First-principles data

SnCl₄ adsorbed on the fluorinated m-HfO₂(1̄11) surface with a surface F density of 18.3 nm⁻², coverage 0.76 per nm², intact; HSE06-D3//r²SCAN+rVV10 (remark: not checked against measurements; the surface is metastable, as it has a lower form); adsorption energy (negative if bound) -0.69 eV
CH₂CH(O)CHCH/Mo(110) adsorption system; rev-vdW-DF2 (remark: this method missed its lab check); formation energy (against CH4(g), H2O(g) and H2(g)) 2.03 eV
amorphous In-Ga-Zn oxide (In:Ga:Zn = 2:1:2), O atom (bonded to 1 Ga and 2 Zn; 3.64 Å from the defect) at interstitial H (charge +1; as a hydroxyl; nearest metals Ga at 2.4 Å, In at 2.4 Å, In at 2.7 Å, Zn at 2.8 Å and Zn at 3.0 Å); LAK on r²SCAN geometries (remark: such values missed their lab check; a learned potential made the glass); quadrupole coupling C_Q of ¹⁷O 4.74 MHz
cubic TaC in #225, vacancy-mediated migration of platinum, on C's site, paired with a vacancy of C, rich limits set by the pure elements or spontaneous vacancies, ignoring other compounds; DFT-r2SCAN (remark: this method missed its lab check; diffusion in real samples may be far faster); activation energy of diffusion with equilibrium vacancies (Ta-rich) 3.30 eV; activation energy of diffusion with equilibrium vacancies (C-rich) 3.93 eV
CF₄ on H-terminated Si(111), all top-layer Si dangling bonds capped by H, coverage 0.87 per nm², intact; r²SCAN+rVV10; deformation energy of the surface 0.00 eV; deformation energy of the adsorbate 0.00 eV; interaction energy of the deformed adsorbate and surface -0.13 eV; nonlocal dispersion term of the adsorption energy -0.11 eV; zero-point energy change on adsorption 0.01 eV; highest harmonic wavenumber of the adsorbate 1239 cm-1
interstitially incorporated Cu in amorphous ZnSnO₃, charge +1, mean over cells; PBEsol on r²SCAN geometries (remark: not checked against measurements; a learned potential made the glass); barrier to migrate 10 Å from its lowest site 1.38 eV
non-crystalline In–Ga–Zn oxide with [In]:[Ga]:[Zn] = 1:1:2, In atom (bonded to 6 O; 3.68 Å from the defect) at an O vacancy holding one H (charge +1; as H on metal; the missing O was bonded to 1 In, 1 Ga and 2 Zn; nearest metals In at 2.0 Å, Zn at 2.3 Å, Zn at 2.4 Å, Ga at 2.7 Å and Zn at 3.5 Å); DFT-r2SCAN (remark: such values missed their lab check, which had only other elements; a learned potential made the glass; includes a lasting rearrangement of the glass); quadrupole coupling C_Q of ¹¹⁵In 229 MHz; field-gradient asymmetry η 0.72
gas-phase reaction HfCl3 → HfCl2 + Cl; PBE0-D3(BJ) (remark: not checked against measurements); bond dissociation enthalpy at 298 K 507.9 kJ/mol; reaction entropy at 298 K and 1 bar 123 J/(mol K)
non-crystalline In–Ga–Zn oxide with [In]:[Ga]:[Zn] = 1:3:2, Ga atom (with a share of the trapped electrons; neighbours O at 1.87, 1.91 and 1.97 Å; nearest metal Ga at 2.54 Å; 3.46 Å from the defect) at interstitial H (charge -1; as a hydroxyl; nearest metals Ga at 2.4 Å, In at 2.7 Å, In at 2.8 Å, Ga at 3.1 Å and Zn at 3.4 Å); r²SCAN ΔSCF (remark: not checked against measurements; a learned potential made the glass; metals trap two of the electrons, and in HSE06 such forms are almost never as stable as charge +1; without the cell's charged background, about 0.2 eV higher per unit of positive charge); core-level Ga 2p binding-energy shift (relative to its element's mean in the defect-free film) -0.16 eV
perovskite CaTiO₃:La,Ga (2 La_Ca + 2 Ga_Ti per 8 f.u.), one quasi-random cell, stress-free, space group Pm, pseudocubic axes a ≤ b ≤ c; DFT-PBEsol (remark: the same calculation in PBEsol on the r2SCAN+rVV10 structure missed its lab check); optical permittivity along a 5.82; optical permittivity along b 5.81; optical permittivity along c 5.69
sinoite (Si₂N₂O), V_N–Hᵢ, charge +1, spin 1/2, about C1 symmetry, nucleus: Si with 1 O at 1.66 Å and 3 N at 1.71 to 1.72 Å, 3.1 Å from the atom with the most spin; r²SCAN on HSE06 geometries (remark: this charge is never the stable one; the isotropic part lacks core polarization); isotropic ²⁹Si hyperfine coupling a -16.6 MHz; axial ²⁹Si hyperfine coupling b (A∥ = a + 2b) -1.47 MHz
tetragonal MoSi₂ in #139, C11b structure, in shear on (013) along [100], other stresses relaxed; DFT-PBEsol; true shear stress (at 1.4% shear strain) 2.86 GPa; true shear stress (at 3.5% shear strain) 7.10 GPa; true shear stress (at 7% shear strain) 13.8 GPa; true shear stress (at 10.5% shear strain) 19.9 GPa; true shear stress (at 14% shear strain) 24.8 GPa; true shear stress (at 17.5% shear strain) 28.3 GPa
dissociation of adsorbed SiI₃N(CH₃)₂ into SiI₂N(CH₃)₂* and I* on Si-terminated C54 TiSi₂(111); harmonic transition-state theory on rev-vdW-DF2 (remark: this method missed its lab check on barriers); log10 of the forward rate constant in s⁻¹ (200 °C) 9.4; log10 of the forward rate constant in s⁻¹ (300 °C) 9.8; log10 of the forward rate constant in s⁻¹ (400 °C) 10.2; log10 of the backward rate constant in s⁻¹ (300 °C, per site at unit coverages) -1.2; log10 of the reaction probability per collision from the gas (300 °C) -1.2
gaseous Mo(OEt), name: ethoxomolybdenum; ωB97M-V//ωB97X-D3(BJ) (remark: not checked against measurements); vertical ionization energy 7.17 eV; adiabatic ionization energy 7.01 eV; vertical electron affinity 0.69 eV; adiabatic electron affinity 0.76 eV; anion vertical detachment energy 0.77 eV
clean (110) surface of tungsten, C atom (in C8H23N4Ti; bonded to 2 H and N, and to 3 W of the surface; one of 2 alike) of reacted Ti(NMe2)4 (split into C8H23N4Ti (on W) and H (on W)), coverage 0.88 per nm²; PBEsol ΔSCF on r²SCAN+rVV10 geometries (remark: its lab check passed, but had no case like this; other products may be lower); core-level C 1s binding energy (from the Fermi level, calibrated to one measured line) 285.54 eV
gaseous Ni(C4H7N2O2)2 (C4H7N2O2 has SMILES CC(=N[O-])C(C)=NO), from the crystal with space group C2/c; r²SCAN on an unrelaxed geometry taken from a crystal; energy of the S = 1 state relative to the S = 0 state 160 kJ/mol